{"compound": "orthorhombic NiRhIr intermetallic", "space_group": "Imm2, #44", "system": "element: Ni", "method": "r²SCAN, with a core hole", "mean Ni 2p3/2 binding energy with a core hole [eV]": 852.19, "range of the Ni 2p3/2 binding energies over the sites [eV]": 0.00}
{"compound": "AlB2-type Ni₂Th", "system": "element: Ni", "method": "r²SCAN, with a core hole", "mean Ni 2p3/2 binding energy with a core hole [eV]": 852.37, "range of the Ni 2p3/2 binding energies over the sites [eV]": 0.00}
{"compound": "rhombohedral terbium nickel aluminum germanide TbNiAl₄Ge₂", "space_group": "R3̄m, #166", "system": "element: Ni", "method": "r²SCAN, with a core hole", "mean Ni 2p3/2 binding energy with a core hole [eV]": 853.23, "range of the Ni 2p3/2 binding energies over the sites [eV]": 0.00}
{"compound": "LaNiGe", "space_group": "P-6m2", "system": "element: Ni", "method": "r²SCAN, with a core hole", "mean Ni 2p3/2 binding energy with a core hole [eV]": 852.07, "range of the Ni 2p3/2 binding energies over the sites [eV]": 0.00}